DFT results

[AMSET (on r2SCAN's bands)] RbGe3As3 (space group Pnma): electron mobility in the cell = 107.0 cm²/Vs, μh in the photovoltaic cell = 29.4 cm²/Vs